Computed values

Within PBEsol+D3, monoclinic Ge2Si2N4SO (space group Cm, No. 8) (remark: doubtful: it includes the strain energy of another functional's geometry) is found to have an enthalpy of mixing ΔH_mix from the Cm end members GeSiN2O and GeSiN2S of -58.94 meV atom⁻¹.

Neutral S on the Cu site (SCu) in tetragonal copper gallium sulfide (CuGaS2) (space group P4/mmm, No. 123) (simulation box of 32 atoms) was studied in DFT-PBE, where its electronic density of states near the Fermi level (within about 0.4 eV) equals 0.322 states/eV per atom.

a (10-10)-oriented hexagonal InNiTh surface (space group P-62m, No. 189) (slab thickness = 12.5 Å) was studied in DFT-PBEsol, where its electron work function equals 3.18 eV.

Mo substituting for In in Sc2InAlO6 (space group R3) (1 in 4) was studied in DFT-PBE, where its lattice constant a equals 5.271 angstrom, its lattice constant c equals 14.12 angstrom, its average distance from the impurity site to the 6 nearest atoms equals 2.139 angstrom and its relative variation of the volume per atom equals -0.854 %.

Within DFT-PBE, a (11-20)-oriented rhombohedral SnPbSSe surface (space group R3m, No. 160) (slab thickness = 6.4 Å) is found to have a calculated lowest direct bandgap of 0.863 eV.

rhombohedral yttrium oxide (Y2O3) (space group R-3c, No. 167) was studied in HSE06@PBE, where its calculated E_gap equals 6.10 eV. Experiment gives Y2O3 (Ia-3) a band gap of 5.8 eV.

A neutral Cu interstitial in Al2Cu (space group P-3m1) (27-atom cell, Cu-rich) was studied in PBE+D3(BJ) (remark: doubtful: it includes the strain energy of another functional's geometry), where its formation energy equals 1.25 eV.

Within DFT (LDA), a (001)-oriented orthorhombic CuSrO2 surface (slab thickness = 4.0 Å) is found to have a specific surface energy of 1.23 J/m2.

a (100)-oriented orthorhombic Ga5P2As3 surface (space group Imm2, No. 44) (slab thickness = 5.9 Å) was studied in PET-OMAD-S+D3(BJ) (machine-learned potential), where its specific surface energy equals 1.04 J/m2.

monoclinic Ge2BiSbS5 (space group Cm, No. 8) was studied in mBJ, where its reciprocal of the direction-averaged inverse hole effective mass equals 0.544 m_e.

Within DFT-r2SCAN, tetragonal CdB2H8 (space group P42nm, No. 102) is found to have a formation energy from the elements of -0.03 eV per atom.

rhombohedral MoSeTe (space group R3m, No. 160) was studied in DFT (LDA), where its formation energy from the elements equals -0.42 eV per atom.